- monoclinic SnTeO$_{5}$ (C2/c): DFT-HSE06 calculated density 4.867 g/cm³, mean nearest-neighbour distance 1.845 Å, cell parameter a 6.996 Å, length of lattice vector b 9.416 Å, unit cell dimension c 7.323 Å, β (conventional cell) 112.6 deg